compound, space group, method, result, experiment
FrMo2O6, Fd-3m, r2SCAN+U, saturation magnetisation μ_0M_s 0.084 T; degree of spin polarisation at the Fermi energy 100 %, -
Cs4(O2)6Br, Im-3, r²SCAN, saturation magnetisation μ_0M_s 0.090 T, -
Y2Ni2GeSi, P-6m2, r²SCAN, saturation magnetisation μ_0M_s 0.048 T; degree of spin polarisation at the Fermi energy -32 %, -
VNi6Rh2, C2/m, r²SCAN, saturation magnetisation μ_0M_s 0.42 T; degree of spin polarisation at the Fermi energy -48 %, -
PdIr2F9, P321, r²SCAN, saturation magnetisation μ_0M_s 0.21 T; degree of spin polarisation at the Fermi energy -99 %, -
Co2Pd3Pt, C2/m, r²SCAN, saturation magnetisation μ_0M_s 0.77 T; degree of spin polarisation at the Fermi energy -66 %, -
RaCrF6, C2/m, r2SCAN+U, saturation magnetisation μ_0M_s 0.20 T, -
Li2YZrF8, I-4, r²SCAN, saturation magnetisation μ_0M_s 0.084 T, -
Hf2Co6B, P4/mmm, r²SCAN, saturation magnetisation μ_0M_s 0.33 T; degree of spin polarisation at the Fermi energy -87 %, -
Fe5Co3, P4/mmm, r²SCAN, saturation magnetisation μ_0M_s 2.50 T; degree of spin polarisation at the Fermi energy -24 %, -
Sc12Mn5C15, P-62m, r²SCAN, saturation magnetisation μ_0M_s 0.069 T; degree of spin polarisation at the Fermi energy -56 %, -
LaNiRhGe2, I-4m2, r²SCAN, saturation magnetisation μ_0M_s 0.14 T; degree of spin polarisation at the Fermi energy 16 %, -
Na2LiCrBr6, R3, r2SCAN+U+rVV10, saturation magnetisation μ_0M_s 0.13 T, -
NaLi2VF6, R3, r2SCAN+U, saturation magnetisation μ_0M_s 0.21 T, -
MnGa2AsO8, Cmmm, r2SCAN+U, saturation magnetisation μ_0M_s 0.24 T; degree of spin polarisation at the Fermi energy 57 %, -
V3Rh2Ir3, Immm, r²SCAN, saturation magnetisation μ_0M_s 0.16 T; degree of spin polarisation at the Fermi energy 1 %, -
Lu6Mn23, Fm-3m, r²SCAN, saturation magnetisation μ_0M_s 0.82 T; degree of spin polarisation at the Fermi energy 64 %, saturation moment per atom = 0.317 μB (spontaneous magnetization)
KMnHP3O10, P-1, r2SCAN+U, saturation magnetisation μ_0M_s 0.22 T, -
CuNiSnO4, Imma, r2SCAN+U, saturation magnetisation μ_0M_s 0.15 T, -
(NH4)2Cu2P6O18·8H2O, P-1, r2SCAN+rVV10, saturation magnetisation μ_0M_s 0.043 T, -
LiNpSeS, R3m, r²SCAN, saturation magnetisation μ_0M_s 0.50 T, -
Fe3Rh3Si2, R3m, r²SCAN, saturation magnetisation μ_0M_s 1.24 T; degree of spin polarisation at the Fermi energy -35 %, -
Ni2IrSe4, Imma, r²SCAN, saturation magnetisation μ_0M_s 0.011 T; degree of spin polarisation at the Fermi energy -5 %, -
Ti2Bi, I4/mmm, r²SCAN, saturation magnetisation μ_0M_s 0.18 T; degree of spin polarisation at the Fermi energy 5 %, -